Calculated properties

Task: estimate the HISS result for O substituting for C close to the interface of SiO$_2$ with the polar 4H-SiC surfaces (3.6 Å into 4H-SiC from interface 2 (C face, (000$\bar{1}$), 4H-SiC/SiO$_2$), site bonded to 4 Si) (remark: one site in one model; the same calculation in HSE06 missed its lab check).
Answer: U_eff (q = +1) -0.31 eV and U_eff (q = 0) 2.32 eV

Task: estimate the CCSD(T)//ωB97X-D3(BJ) result for the gas-phase dissociative ionization e⁻ + Te(NHMe)(NEtMe) → Te(NEtMe) + NHMe⁺ (rearranged) + 2 e⁻ (remark: not checked against measurements).
Answer: minimum energy thermochemically required for the reaction at 0 K 8.00 eV

Q: What does DFT (r2SCAN) give for vacancy-mediated migration of Cu in orthorhombic RhSi (rhodium silicide) (Pnma) (substitutional on the Rh site, paired with a Rh vacancy, b < a < c setting)?
A: The copper Bader net charge in the minimum-energy state is 0.03 e, the Cu magnetic moment in the lowest-energy configuration is 0 μB, the ground-state relaxation volume is -6.4 Å^3, the shortest Cu-Si distance in the lowest-energy state is 2.40 Å and the shortest Cu-Rh distance in the lowest-energy state is 2.77 Å.

Q: What does DFT (r2SCAN) give for a Zn atom (bonded to 4 O; 3.19 Å from the defect) at interstitial H (charge -1; as H on metal; nearest metals Zn at 1.6 Å, Zn at 1.7 Å, Zn at 2.8 Å, Zn at 3.1 Å and Zn at 3.2 Å) in a-In-Zn-O (cation ratio In:Zn = 1:3) (remark: not checked against measurements; a learned potential made the glass; usually not the lowest form at this charge; includes a lasting rearrangement of the glass; without the cell's charged background, about 0.2 eV higher per unit of positive charge; with the core hole its sign may differ)?
A: The initial-state ΔBE(Zn 1s) vs. the Zn mean in the defect-free film is 0.16 eV and the Zn 1s binding energy shift without final-state effects, relative to the same atom in the absence of the defect is 0.33 eV.